Compound	Symmetry	System	Functional	Remark	Result
amorphous Si3N4 with 4.3 NH2 and 4.3 NH per nm²	-	surface N atom (bonded to 3 Si, and to Hf of the adsorbate; 1.4 Å below the adsorbate-free surface's top heavy atom) beside intact adsorbed HfI4, coverage 0.86 per nm²	r²SCAN on r²SCAN+rVV10 geometries	one small patch, and a learned potential made the glass; the surface is metastable, as it has a lower form; at best metastable, as a reacted form is lower	Bader charge on N in the ground state -2.24 e; q_Bader(N) with the core hole (hole charge included) -1.72 e
fluorinated m-HfO₂(1̄11) slab with 18.3 F atoms per nm² of surface	-	N atom (bonded to 2 C and Si, and to Hf of the surface; one of 2 alike) of intact adsorbed SiMe2(NMe2)2, coverage 0.76 per nm²	r²SCAN on r²SCAN+rVV10 geometries	the surface is metastable, as it has a lower form; a bond of the surface opens	Bader charge on N in the ground state -1.52 e; q_Bader(N) with the core hole (hole charge included) -1.32 e; gain in QTAIM electron population of the adsorbate due to the core hole (exaggerates the charge transfer) 0.13; CLS_max − CLS_min for N 1s over like atoms (initial state) 0.34 eV
cubic indium monophosphide	F4̄3m	N on P's site at the antiphase boundary on (110), after sliding sideways from the ideal structure, charge 0	r²SCAN	-	Q_Bader(N), site nearest the fault plane -1.62 e; d_min(N–X) at the site nearest the fault plane, X = any neighboring atom 1.786 angstrom; Bader charge of N far from the fault -1.45 e; shortest interatomic distance to N at a site far from the fault 2.24 angstrom; relaxation volume far from the fault -24.5 Å³
bare Ir(111)	-	N atom (bonded to H, C and N) of intact adsorbed benzotriazole, coverage 0.98 per nm²	r²SCAN on r²SCAN+rVV10 geometries	-	Bader charge on N in the ground state -0.85 e; q_Bader(N) with the core hole (hole charge included) -0.97 e; gain in QTAIM electron population of the adsorbate due to the core hole (exaggerates the charge transfer) 0.83
wurtzite gallium mononitride	P6₃mc	F–B defect pair (F_N–B_Ga), charge +2	r²SCAN	-	mean Bader charge per atom for 3 N atoms lying 2.1 Å from the defect center -1.82 e; mean Bader charge per atom for 3 Ga atoms lying 2.8 Å from the defect center 1.65 e; net atomic charge from Bader analysis for one Ga atom 2.9 Å from the center of the defect 1.63 e; net atomic charge from Bader analysis for one N atom 3.3 Å from the center of the defect -1.60 e; mean Bader charge per atom for 2 Ga atoms lying 3.7 Å from the defect center 1.61 e; mean Bader charge per atom for 2 N atoms lying 3.9 Å from the defect center -1.60 e
pristine Rh(111)	-	N atom (bonded to H, C and N, and to Rh of the surface) of intact adsorbed benzotriazole, coverage 1.01 per nm²	r²SCAN on r²SCAN+rVV10 geometries	-	Bader charge on N in the ground state -0.85 e; q_Bader(N) with the core hole (hole charge included) -0.95 e; gain in QTAIM electron population of the adsorbate due to the core hole (exaggerates the charge transfer) 0.81
(1̄11)-oriented monoclinic ZrO₂ after surface hydroxylation (4.5 × 10¹⁴ OH/cm² in bridging sites)	-	N atom (bonded to H and 2 Si, and to Zr of the surface; donating an H bond to O) of intact adsorbed SiMe3(NHSiMe3), coverage 0.75 per nm²	r²SCAN on r²SCAN+rVV10 geometries	a bond of the surface opens	Bader charge on N in the ground state -1.99 e; q_Bader(N) with the core hole (hole charge included) -1.60 e; gain in QTAIM electron population of the adsorbate due to the core hole (exaggerates the charge transfer) 0.17
clean (0001) face of Al₂O₃ in the alpha phase	-	N atom (bonded to 2 C and Zr, and to Al of the surface; one of 3 alike) of intact adsorbed Zr(NMe2)4, coverage 0.73 per nm²	r²SCAN on r²SCAN+rVV10 geometries	-	Bader charge on N in the ground state -1.42 e; q_Bader(N) with the core hole (hole charge included) -1.29 e; gain in QTAIM electron population of the adsorbate due to the core hole (exaggerates the charge transfer) 0.15; CLS_max − CLS_min for N 1s over like atoms (initial state) 0.08 eV
gaseous tris(dimethylamino)arsine (As(NMe2)3)	-	N atom (bonded to 2 C and As; one of 3 alike), isolated molecule	r²SCAN on r²SCAN+rVV10 geometries	-	Bader charge on N in the ground state -1.25 e; q_Bader(N) with the core hole (hole charge included) -1.17 e; CLS_max − CLS_min for N 1s over like atoms (initial state) 0.06 eV
hexagonal boron nitride	-	C substituting for B, at the measured lattice, charge +1	r²SCAN	-	mean Bader charge per atom for 3 N atoms lying 1.4 Å from the defect center -1.81 e; mean Bader charge per atom for 6 B atoms lying 2.5 Å from the defect center 2.22 e; mean Bader charge per atom for 3 N atoms lying 2.9 Å from the defect center -2.21 e; mean Bader charge per atom for 2 N atoms lying 3.3 Å from the defect center -2.22 e; net atomic charge from Bader analysis for one B atom 3.6 Å from the center of the defect 2.22 e
pristine W(110)	-	N atom (bonded to H and 2 C, and to W of the surface) of intact adsorbed pyrrole, coverage 0.88 per nm²	r²SCAN on r²SCAN+rVV10 geometries	-	Bader charge on N in the ground state -1.20 e; q_Bader(N) with the core hole (hole charge included) -1.21 e; gain in QTAIM electron population of the adsorbate due to the core hole (exaggerates the charge transfer) 0.73
(101) surface of α-cristobalite SiO₂ with Si-CH₃ groups at a coverage of 4.9 nm⁻²	-	N atom (in C2H6N; bonded to 2 C, and to Si of the surface) of reacted Sn(NMe2)4 (split into C7H21N3Sn (with CH3 from the slab, with no bond to the surface) and C2H6N (on Si)), coverage 0.61 per nm²	r²SCAN on r²SCAN+rVV10 geometries	other products may be lower	Bader charge on N in the ground state -1.58 e; q_Bader(N) with the core hole (hole charge included) -1.34 e; gain in QTAIM electron population of the adsorbate due to the core hole (exaggerates the charge transfer) 0.16
NH₂- and H-passivated Si(100)-2×1 (one of each per dimer, NH₂ lining one side of the row and H the other)	-	surface N atom (bonded to 2 H, and to C of the adsorbate; donating an H bond to N; 0.9 Å above the adsorbate-free surface's top heavy atom) beside reacted CO (turned into CH2NO (with NH2 from the slab, on Si)), coverage 0.85 per nm²	r²SCAN on r²SCAN+rVV10 geometries	other products may be lower	Bader charge on N in the ground state -1.36 e; q_Bader(N) with the core hole (hole charge included) -1.35 e
hafnon (hafnium(IV) silicate)	-	N–N defect pair (N_O–N_O), charge 0, atom: N with 1 N at 1.53 Å, 1 Si at 1.73 Å and 2 Hf at 2.23 to 2.24 Å, part of the defect	r²SCAN	-	ground-state Bader charge of N -1.34 e
wurtzite zinc monoxide	P6₃mc	Li–N defect pair (Liᵢ–N_O), charge 0, atom: N with 1 Li at 1.93 Å and 4 Zn at 1.94 to 1.96 Å, part of the defect	r²SCAN	-	ground-state Bader charge of N -1.55 e
(0001) face of ruthenium with 25% of its hcp hollows filled by oxygen in a 2×2 superstructure	-	N atom (in N2; bonded to N, and to Ru of the surface) of reacted N2O (split into N2 (on Ru) and O (on Ru)), coverage 0.99 per nm²	r²SCAN on r²SCAN+rVV10 geometries	other products may be lower	Bader charge on N in the ground state -0.49 e; q_Bader(N) with the core hole (hole charge included) -0.78 e; gain in QTAIM electron population of the adsorbate due to the core hole (exaggerates the charge transfer) 0.92
TiN(001)/a-HfO₂/a-SiO₂/TiN(001) with 1.7 nm⁻² of excess O	-	N atom (bonded to 6 Ti at 1.91 to 2.47 Å; 2.2 Å from the defect's centre; 1.8 Å into the electrode from the electrode's outer plane against the amorphous HfO2) at interstitial O (3.2 Å into the electrode from the electrode's outer plane against the amorphous HfO2) in a stack	r²SCAN	one small model of the interface	Bader charge on N in the ground state -1.66 e
Si2N2O	Cmc21	O on N's site next to a vacancy of Si, charge -1, atom: N with 1 N at 1.57 Å and 2 Si at 1.74 to 1.80 Å, 1.2 Å from the defect	r²SCAN	-	ground-state Bader charge of N -1.47 e; N Bader charge variation ΔQ with respect to the perfect lattice 0.84 e
pristine Mo(110)	-	N atom (bonded to 2 C and Hf) of intact adsorbed Hf(NMe2)4, coverage 0.89 per nm²	r²SCAN on r²SCAN+rVV10 geometries	-	Bader charge on N in the ground state -1.28 e
NH-terminated TiN(111) (1 ML of NH on the sites of the next N layer)	-	surface N atom (bonded to 3 Ti, and to Hf of the adsorbate; level with the adsorbate-free surface's top heavy atom) beside the adsorbed product of the step N-H* + HfCl4 → N-HfCl3* + HCl, coverage 1.08 per nm²	r²SCAN on r²SCAN+rVV10 geometries	an idealized termination; the product may have lower forms	Bader charge on N in the ground state -1.55 e; q_Bader(N) with the core hole (hole charge included) -1.35 e
gaseous nitrous oxide (N2O)	-	N atom (bonded to N), isolated molecule	r²SCAN on r²SCAN+rVV10 geometries	-	Bader charge on N in the ground state 0.37 e; q_Bader(N) with the core hole (hole charge included) -0.07 e
Ti₃AlC(001)/m-HfO₂(001)/Ti₃AlC(001) stack	-	added N atom (bonded to 2 Al at 2.00 Å, 3 Ti at 2.14 to 2.27 Å and 1 Hf at 2.75 Å; 0.4 Å outside the electrode's outer plane) at interstitial N (0.4 Å outside the electrode's outer plane) in a stack	r²SCAN	one small model of the interface; the stack's own moments are left out	Bader charge on N in the ground state -2.20 e
amorphous InGaZnO4 with 6.9 OH per nm²	-	N atom (in C8H25N4Zr; bonded to 2 C and Zr; one of 2 alike) of reacted Zr(NMe2)4 (turned into C8H25N4Zr (with H from the slab, on Ga and O)), coverage 0.86 per nm²	r²SCAN on r²SCAN+rVV10 geometries	one small patch, and a learned potential made the glass; the surface is metastable, as it has a lower form; other products may be lower	Bader charge on N in the ground state -1.28 e; q_Bader(N) with the core hole (hole charge included) -1.20 e; gain in QTAIM electron population of the adsorbate due to the core hole (exaggerates the charge transfer) 0.19; CLS_max − CLS_min for N 1s over like atoms (initial state) 0.06 eV
α-germanium	-	substitutional N dopant, at the measured lattice, charge +1, atom: N with 4 Ge at 2.12 to 2.13 Å, part of the defect	r²SCAN	-	ground-state Bader charge of N -1.29 e